Calculated properties

HSE06@PBE run on CsICl2 (10-10) surface in R-3m, #166, 7.2 Å thick film finished: electron affinity χ = 3.3 eV
GGA-PBE run on zinc-blende InSb (110) surface in F-43m, #216, 11.5 Å thick film finished: electron affinity χ = 3.9 eV; vs measured: electron affinity = 4.59 eV (single crystal, (110) face, photoelectric threshold minus gap)